Calculated properties

When the recoil ejection of CuCl from the surface of pristine Cu(111) after an uptake of 6.1 Cl atoms nm⁻² (kick along the outward normal to the group CuCl as a whole with ligands that it shared with its neighbours, which has 9 Cu-Cu and 2 Cl-Cu bonds to the surface and whose Cu lies 1.86 Å below the highest atom, 0.66 nm² cell at 0 K) is calculated with r2SCAN meta-GGA, the mean length of the Cu-Cu bonds anchoring it to the surface, before the kick is 2.51 Å, the ⟨d(Cl-Cu)⟩ to the surface before the kick is 2.37 Å, the Cu-Cl bond length within the group before the kick is 2.37 Å, the initial net Bader charge of the group is -0.36 e, the net atomic charge from Bader analysis of the Cu atom about to be kicked is 0.15 e and the average net atomic charge (Bader) per Cu atom bonded to it before the recoil is applied is 0.11 e.